formula	symmetry	theory	formation energy [eV/atom]
Ti₂Ga₃B	Imm2, No. 44	r2SCAN	-0.23